Calculated properties

compound	space group	method	reflectivity at 450 nm [%]	reflectivity at 550 nm [%]	reflectivity at 633 nm [%]	reflectivity at 650 nm [%]
tetragonal InSn2Te4	I-42d, #122	r²SCAN+rVV10	48	37	45	46
Th6Si2PTe3	C2/m	r²SCAN+rVV10	33	29	27	27
ScHf5N6	C2/m	r2SCAN	83	94	95	95
tetragonal La2Cu4InGa3	P-4m2, #115	r2SCAN	49	52	56	57
trigonal Cs3AgSn2Cl9	P-3m1, #164	r²SCAN+rVV10	17	8	15	15
Ca2Pd4Ga3Al	P-4m2	r2SCAN	59	74	76	76
orthorhombic LiO2	Immm, #71	r2SCAN	28	27	26	26
tetragonal Ba2Ni4Ga3Si	P-4m2, #115	r2SCAN	44	52	60	61
monoclinic HgGeSe	C2/m, #12	r²SCAN+rVV10	43	43	41	40
La2Rh2Ag	Immm	r2SCAN	48	48	51	51
orthorhombic Cu(O2)F	C2221, #20	r²SCAN+rVV10	59	55	52	51
trigonal Hf2NiPd3Al2	P3m1, #156	r2SCAN	45	39	35	37
body-centered cubic As	-	r2SCAN	83	85	83	83
orthorhombic Ba2Au4Ge5	Fmmm, #69	r2SCAN	49	56	63	64
tetragonal Rh4PtGa5	P4/mmm, #123	r2SCAN	45	45	49	51
rhombohedral LaMg8Sb6	R-3, #148	r²SCAN+rVV10	48	40	35	34
tetragonal Y5AuGa4	P4/mmm, #123	r2SCAN	60	60	60	60
Ni2CuZn9	P-1	r2SCAN	63	59	54	54
ZrSi2	P6222	r2SCAN	51	53	52	52
trigonal Sr2ScS3	P-3m1, #164	r2SCAN	12	5	12	15
orthorhombic Fe4Co	Fmmm, #69	r2SCAN	52	53	56	56
orthorhombic MgNiZn4	Pmma, #51	r2SCAN	67	64	59	60
tetragonal YZr2Zn3	P4/mmm, #123	r2SCAN	50	55	52	52
orthorhombic Ba8Ag2Au3	Cmmm, #65	r2SCAN	17	36	58	62
hexagonal Ba2SrSi6	P6/mmm, #191	r2SCAN	31	40	58	59
hexagonal Zr3N2S	P63/mmc, #194	r2SCAN	67	75	73	72
Cu8As	I4/mmm	r2SCAN	58	59	70	73
tetragonal MgTi4Ru5	P4/mmm, #123	r2SCAN	60	59	55	55
tetragonal ZrPt2	I4/mmm, #139	r2SCAN	45	42	42	43
tetragonal Pt9CuAl2	P4/mmm, #123	r2SCAN	64	66	62	60
monoclinic Ba2Ir2Al3	C2/m, #12	r2SCAN	42	48	51	51
hexagonal Zr6Sb2P	P-62m, #189	r2SCAN	40	56	61	60